DFT results

compound	symmetry	case	method	remark	²⁷Al Fermi contact coupling A_iso [MHz]	axial part b of the aluminum-27 hyperfine interaction (A∥ = A_iso + 2b) [MHz]
alpha-Al2O3	R-3c, no. 167	Al vacancy adjacent to a N dopant on an O site (VAl–NO), charge -1, spin 1/2, about C1 symmetry, nucleus: Al with 5 O at 1.76 to 2.10 Å and 1 N at 2.01 Å, 2.01 Å from the atom with the most spin	HSE06	the isotropic part lacks core polarization	-20.4	0.80
AlN	-	Ge dopant on a N site (GeN), charge 0, spin 1/2, about C1 symmetry, nucleus: Al with 4 N at 1.87 to 1.90 Å, 4.83 Å from the atom with the most spin	HSE06	rough, as it's sensitive to the k-mesh; the isotropic part lacks core polarization	5.44	1.71